## clean tungsten (110) versus OH-terminated amorphous SiO2 (4.1 OH/nm²), initial uptake of HfCl4 after the inhibitor CF3COOH (100 Pa; a full layer wherever it stays), precursor at 10 Pa
transition-state theory on rev-vdW-DF2//r2SCAN+rVV10 (no better than guessing on published processes) results
remark: this method missed its lab check on sticking probabilities; first steps on ideal surfaces, not a film's selectivity; one patch of a glass that a learned potential made; the limits are for a further step that takes 1 s or no time; the slab has a lower form; this approach missed its lab check on selectivity; uptake on W(110) is rough
lower bound on log10(r_uptake on W(110) / r_uptake on SiO2) at 150 °C: -3.0
lower bound on log10(r_uptake on W(110) / r_uptake on SiO2) at 250 °C: -5.5
lower bound on log10(r_uptake on W(110) / r_uptake on SiO2) at 350 °C: -6.8
upper estimate of log10 of the uptake rate on W(110) relative to SiO2 at 150 °C: 0.1
upper estimate of log10 of the uptake rate on W(110) relative to SiO2 at 250 °C: 0.4
upper estimate of log10 of the uptake rate on W(110) relative to SiO2 at 350 °C: 1.0